formula; symmetry; system; method; result
LiTi3O6; R3; -; DFT-PBEsol; "density of electronic states g(E) within roughly 0.4 eV on either side of the Fermi level 0.448 states/eV per atom; spin polarisation in the vicinity of the Fermi level 26.87 %; maximum local spin moment 0.286 Bohr magnetons"
TaMn4Ga; F-43m; -; HISS; "density of electronic states g(E) within roughly 0.4 eV on either side of the Fermi level 0.293 states/eV per atom; spin polarisation in the vicinity of the Fermi level 19.66 %; maximum local spin moment 3.764 Bohr magnetons"
trigonal Ba3ScRu2O9; #164; -; OFR2; "density of electronic states g(E) within roughly 0.4 eV on either side of the Fermi level 0.508 states/eV per atom; maximum local spin moment 1.202 Bohr magnetons"
hexagonal Zr6RhAl2; #189; neutral Zr_Al, 27-atom cell; DFT-PBEsol; density of electronic states g(E) within roughly 0.4 eV on either side of the Fermi level 1.001 states/eV per atom
Au3Cu; Pm-3m; -; r2SCAN+D3(BJ)-ATM; density of electronic states g(E) within roughly 0.4 eV on either side of the Fermi level 0.260 states/eV per atom
tetragonal Zr4PtIn3; #123; -; DFT (r2SCAN); density of electronic states g(E) within roughly 0.4 eV on either side of the Fermi level 0.685 states/eV per atom
orthorhombic BaIrO2; #63; -; vdW-DF-cx; density of electronic states g(E) within roughly 0.4 eV on either side of the Fermi level 0.335 states/eV per atom
orthorhombic TaNiTe2; #53; -; rVV10; density of electronic states g(E) within roughly 0.4 eV on either side of the Fermi level 0.485 states/eV per atom
hexagonal PtAu15; #187; -; BEEF-vdW; density of electronic states g(E) within roughly 0.4 eV on either side of the Fermi level 0.319 states/eV per atom
triclinic Mg10LaPd2; #2; neutral Va_Mg (8-fold site), 26-atom cell; r2SCAN+SOC; density of electronic states g(E) within roughly 0.4 eV on either side of the Fermi level 0.477 states/eV per atom
tetragonal BaFeCoP2; #119; neutral Va_Co, 25-atom cell; DFT-PBEsol; density of electronic states g(E) within roughly 0.4 eV on either side of the Fermi level 0.548 states/eV per atom
tetragonal Fe5Co2Pd2Ni; #123; Mn_Fe (next to 4 Co, 4 Fe and 4 Pd), 10% Mn; DFT-PBEsol; "density of electronic states g(E) within roughly 0.4 eV on either side of the Fermi level 0.879 states/eV per atom; spin polarisation in the vicinity of the Fermi level -48.10 %; net spin magnetic moment per cell 37.69 Bohr magnetons; maximum local spin moment 3.268 Bohr magnetons"
HfCoSi; Pnma; -; BEEF-vdW; density of electronic states g(E) within roughly 0.4 eV on either side of the Fermi level 0.715 states/eV per atom
hexagonal Hf4AlC2Te; #187; neutral Va_Hf (site 1 of 2), 32-atom cell; MGGAC; density of electronic states g(E) within roughly 0.4 eV on either side of the Fermi level 0.297 states/eV per atom
Ta2CN; P-6m2; S substituting for C, 1 in 8; DFT (r2SCAN); density of electronic states g(E) within roughly 0.4 eV on either side of the Fermi level 0.430 states/eV per atom
hexagonal MoN (molybdenum mononitride); #194; Na_Mo (site 1 of 2), 6.25% Na; MS-B86bl; density of electronic states g(E) within roughly 0.4 eV on either side of the Fermi level 0.357 states/eV per atom